1. HfZrGeTiO<sub>8</sub> (No. 82), in the unit cell of HfZrGeSiO<sub>8</sub>: SevenNet-0+D3(BJ) (machine-learned potential) elastic constant C44 55.61 GPa
2. Mg<sub>2</sub>Pb intermetallic (No. 225): DFT-PBE lowest optical phonon at the zone centre (negative if imaginary) 164.7 cm⁻¹
3. HfZrSi2O8 (I-4m2): SCAN calculated smallest direct gap 5.788 eV
4. WMoN2 (P63/mmc): DFT-PBEsol (remark: doubtful: it includes the strain energy of another functional's geometry) energy of formation -0.5 eV/atom
5. ordered Cd<sub>0.5</sub>Hg<sub>0.5</sub>S (No. 156), P3m1-ordered, unlike-pair fraction 33%: RPBE volume 28 Å³/atom
6. ordered Ga<sub>0.8</sub>In<sub>0.2</sub>P<sub>0.8</sub>As<sub>0.2</sub> (No. 160): PET-MAD-S 1.6 (machine-learned potential) (remark: without LO-TO splitting) top optical phonon 383 cm-1
7. Hf6VSiC4 (P-6m2): PET-OMat-S (machine-learned potential) lowest optical phonon at the zone centre (negative if imaginary) 42.07 cm⁻¹
8. HfMo<sub>2</sub>N<sub>3</sub> (hafnium molybdenum nitride) (No. 12), -0.8% axial strain in the [010] direction: DFT-PBEsol calculated band gap 0.0 eV